DFT results

## Zr2Al2O7 glass, reaction Zr-O + NH3 → Zr-NH2 + H-O of one molecule with one Zr-O bond, at one 2.17 Å bond picked for a low transition state, with the attacked Zr bonded to 7 O, and the leaving O to 1 Al and 2 Zr at angles of 99° and 138° to the bond, with the molecule beside it, before it reacts
r2SCAN+rVV10 results
remark: a learned potential made the glass
internuclear distance r between the attacked zirconium and the leaving oxygen: 2.19 Å
Zr–N distance (attacked atom to the molecule's N): 2.37 Å
r(N_mol···H_transferred): 1.02 Å
leaving O–transferred H separation: 2.34 Å